DFT results

| compound | system | method | remark | adsorbate-modified work function [eV] |
|---|---|---|---|---|
| clean Ru(0001) | intact adsorbed AlCl3, coverage 0.99 per nm² | r2SCAN on r2SCAN+rVV10 geometries | at best metastable, as a reacted form is lower | 5.59 |
| bare Ir(111) | intact adsorbed SiMe2(NMe2)2, coverage 0.98 per nm² | r2SCAN on r2SCAN+rVV10 geometries | - | 3.30 |
| p(2×1)-O/Mo(110) (0.5 ML, threefold hollow) | reacted Mo(C6H6)2 (split into C6H6Mo (on Mo and O) and C6H6 (with no bond to the surface)), coverage 0.89 per nm² | r2SCAN on r2SCAN+rVV10 geometries | other products may be lower | 3.98 |
| TiN(111) with a complete O monolayer at the would-be N positions and 1/3 ML of H bound to O | reacted hexafluorobutadiene (split into C4HF5 (with H from the slab, with no bond to the surface) and HF (with H from the slab, with no bond to the surface)), coverage 1.08 per nm² | r2SCAN on r2SCAN+rVV10 geometries | an idealized termination; other products may be lower | 5.53 |